Calculations on ordered Cs₀.₅Li₀.₅F (space group C2/c, No. 15) with r²SCAN yield a rigidity modulus of 11.8 GPa, a Young modulus of 31.5 GPa, a Poisson coefficient of 0.34, a density of 4.17 g/cm3, an inverse volume compressibility of 31.9 GPa and a universal anisotropy index A^U of 1.4.

Calculations on AlRh₂ (space group Cmcm, No. 63) with r²SCAN yield a L* of 83, a CIELAB a* (+ red, − green) of 2, a CIELAB b* of 5 and a CIELAB chroma of 5.

Calculations on Mg2Rh4Ga3 (space group C2/m) with r²SCAN (remark: metallic, and in good metals electrons carry most of the heat) yield a ratio of bulk to shear moduli (K/G) of 2.03, a longitudinal sound velocity of 5.29 km s⁻¹, a shear sound velocity of 2.88 km s⁻¹, a Debye-averaged speed of sound of 3.21 km s⁻¹, a Debye temperature of 391 K and a minimum lattice thermal conductivity of 1.0 W/m-K.

With r²SCAN, we obtain for Pd₄Y₃P₄ (space group Immm, No. 71) a Bader volume averaged over Y sites of 14.4 Å³, a Bader volume averaged over Pd sites of 17.4 Å³ and a Bader volume averaged over P sites of 19.6 Å³.

With r²SCAN, we obtain for InCu₂Mg₂ (space group P4/mbm, No. 127) a stiffness coefficient c11 of 139 GPa, a stiffness coefficient c12 of 37.4 GPa, a stiffness coefficient c13 of 56.9 GPa, a stiffness coefficient c33 of 77.3 GPa, a stiffness coefficient c44 of 48.1 GPa and a stiffness coefficient c66 of 42.4 GPa.

With r2SCAN+rVV10 shifted to the HSE06 gap, we obtain for C16H13BrN2O2 (space group P-1) an index of refraction at 40° to the b-axis for a wavelength of 589 nm of 1.70, a refractive index at 589 nm for light polarized at 47° to a of 1.82 and a n (λ = 589 nm, E at 19° to c) of 1.89.

With r2SCAN+rVV10, we obtain for KIn2PaCl8 (space group P2/m) a conduction-band density-of-states effective mass of 24 mₑ, an effective density of states in the conduction band at 300 K of 3e+21 cm^-3, an energy offset of the second conduction band from the first of 0.19 eV, an effective hole mass of 5.6 mₑ, a hole DOS effective mass of 7.4 mₑ and a N_V (300 K) of 5.1e+20 cm^-3.

With HSE, we obtain for BeGaVO4 (space group Cmcm) a theoretical energy gap of 3.37 eV.

With r2SCAN+rVV10, we obtain for Tl3NbSe4 (space group I-43m) a Bader volume averaged over Tl sites of 30.2 Å³, a Bader volume averaged over Nb sites of 15.6 Å³ and a Bader volume averaged over Se sites of 34.1 Å³.

With r²SCAN, we obtain for Sr₅Ba₂ (space group C2/c, No. 15) a Ba 5d contribution to N(E_F) in states per eV per Ba atom of 0.44 and a Sr 4d contribution to N(E_F) in states per eV per Sr atom of 0.33.

With r²SCAN, we obtain for AgNbF6 (space group R-3) a bulk modulus K of 11 GPa.

With r2SCAN shifted to the HSE06 gap, we obtain for TiSrTeO₆ (space group P3̄1c, No. 163) a photon energy at which the direct absorption coefficient reaches 1 μm⁻¹ of 4.88 eV, a theoretical absorption onset relative to the band gap of 0.50 eV, a photon energy at which the direct absorption coefficient reaches 10 μm⁻¹ of 5.16 eV, a 589 nm absorption coefficient due to k-conserving transitions of 0.00 per μm and an ideal PCE at 0.5 μm absorber thickness (direct transitions only) of 0.0 %.